Calculated properties

With BEEF-vdW, we obtain for Bi substituting for Si (site 2 of 5) in Si4C in Imm2 (1 in 40) a density of states N(E) averaged over approximately EF ± 0.4 eV of 0.105 states/eV per atom.